First-principles data

The Ar_i⁰ defect in SrPt3P in No. 12 (30 atoms/cell) was studied in DFT (r2SCAN), where its largest displacement of a host atom equals 0.646 angstrom.